Calculated properties

Crystal; System; Theory; Remark; Result
atomic P on the Si/Ti-terminated Ti5Si3(0001) surface; 2.1 P atoms/nm², most stable site; RPBE on rescaled rev-vdW-DF2 geometries; the same calculation in rev-vdW-DF2 missed its lab check on pure metals; P chemisorption energy (gas ref. PH3 − 3/2 H2, exothermic negative) -1.63 eV
surface-bound atomic phosphorus on niobium (110); P areal density 1.6 nm⁻², minimum-energy site; r2SCAN+rVV10 on rescaled rev-vdW-DF2 geometries; the same calculation in rev-vdW-DF2 missed its lab check on pure metals; P chemisorption energy (gas ref. PH3 − 3/2 H2, exothermic negative) -2.35 eV
atomic O on the Mo/Si-terminated tetragonal MoSi2(110) surface; O areal density 1.9 nm⁻², minimum-energy site; BEEF-vdW on rescaled rev-vdW-DF2 geometries; the same calculation in rev-vdW-DF2 missed its lab check on pure metals; energy change on adsorbing one oxygen atom from gaseous H2O, leaving H2 in the gas phase (negative if energy is released) -0.93 eV
surface-bound atomic boron on iridium (100); B areal density 1.7 nm⁻², minimum-energy site; r2SCAN+rVV10 on rescaled rev-vdW-DF2 geometries; "the same calculation in rev-vdW-DF2 missed its lab check on pure metals; the real surface reconstructs, unlike this one"; B chemisorption energy (gas ref. BH3 − 3/2 H2, exothermic negative) -2.63 eV
one H2 molecule on free-standing graphene with a divacancy rebuilt as three pentagons and three heptagons; -; HSE06-D3(BJ) on r2SCAN+rVV10 geometries; "r2SCAN+rVV10 missed its lab check on the few such cases measured; the molecule can also react with the sheet"; physical adsorption energy (negative = energetically favorable) -0.059 eV
atomic B on the Ni-terminated δ-Ni2Si(100) surface; cell axes with b < a < c, 1.9 B/nm², most stable site; BEEF-vdW on rescaled rev-vdW-DF2 geometries; "the same calculation in rev-vdW-DF2 missed its lab check on pure metals; the clean slab may be magnetic"; B chemisorption energy (gas ref. BH3 − 3/2 H2, exothermic negative) -0.20 eV
atomic P on the Si-terminated NbSi2(10-12) surface; 1.0 P atoms/nm², most stable site; rev-vdW-DF2; this method missed its lab check on pure metals; P chemisorption energy (gas ref. PH3 − 3/2 H2, exothermic negative) -1.48 eV
surface-bound atomic carbon on ruthenium (10-11); C areal density 1.5 nm⁻², minimum-energy site; BEEF-vdW on rescaled rev-vdW-DF2 geometries; the same calculation in rev-vdW-DF2 missed its lab check on pure metals; energy change for decomposition of gaseous CH4 into adsorbed C and 2 H2(g) (negative if energy is released) 0.70 eV
(111)A-oriented GaAs with a clean 2×2 surface; reaction P2(g) → P2* (adsorption of a growth species), 1.66 nm² slab cell; rev-vdW-DF2//r2SCAN+rVV10; not checked against measurements; E_ad (< 0 for a bound adsorbate) -0.73 eV
surface-bound atomic boron on molybdenum (111); B areal density 1.9 nm⁻², minimum-energy site; RPBE on rescaled rev-vdW-DF2 geometries; the same calculation in rev-vdW-DF2 missed its lab check on pure metals; B chemisorption energy (gas ref. BH3 − 3/2 H2, exothermic negative) -0.87 eV
surface-bound atomic fluorine on titanium (0001); F areal density 1.9 nm⁻², minimum-energy site; RPBE on rescaled rev-vdW-DF2 geometries; "the same calculation in rev-vdW-DF2 missed its lab check on pure metals; magnetic, but relaxed without spin"; ΔE_ads(F) referenced to HF(g) − ½ H2(g), exothermic negative -2.59 eV
(111)A-oriented InP with a clean 2×2 surface; reaction As4(g) → As4* (adsorption of a growth species), 1.80 nm² slab cell; ωB97M-V//r2SCAN+rVV10; not checked against measurements; E_ad (< 0 for a bound adsorbate) -0.74 eV
AlN(000-1) with adsorbed H; reaction GaCl(g) → GaCl* (adsorption of a growth species), three-quarters of the surface atoms H-terminated, A = 1.00 nm² per cell; rev-vdW-DF2//r2SCAN+rVV10; not checked against measurements; E_ad (< 0 for a bound adsorbate) -1.26 eV
surface-bound atomic sulfur on palladium (100); S areal density 1.6 nm⁻², minimum-energy site; r2SCAN+rVV10 on rescaled rev-vdW-DF2 geometries; the same calculation in rev-vdW-DF2 missed its lab check on pure metals; energy change on adsorbing one sulfur atom from gaseous H2S, leaving H2 in the gas phase (negative if energy is released) -2.66 eV
one Ne atom on free-standing graphene with a divacancy whose 4 rim atoms are replaced by N; -; rev-vdW-DF2 on r2SCAN+rVV10 geometries; r2SCAN+rVV10 missed its lab check on the few such cases measured; physical adsorption energy (negative = energetically favorable) -0.049 eV
clean Si(111)-2×2 with adatoms; reaction GaCl(g) → GaCl* (adsorption of a growth species), 1.54 nm² cell; r2SCAN+rVV10; "not checked against measurements; a bond of the slab itself opens"; E_ad (< 0 for a bound adsorbate) -1.42 eV